Simulation summary

formula, space group, functional, Ba 5p orbital occupancy per atom, Ba 5p-band center vs. EF (occupied states) [eV], Y 4d orbital occupancy per atom, Y 4d-band center vs. EF (occupied states) [eV], Au 5d orbital occupancy per atom, Au 5d-band center vs. EF (occupied states) [eV]
BaYAuSi3, Fmmm, DFT-r2SCAN, 6.0, -13.24, 2.0, -2.21, 9.6, -5.73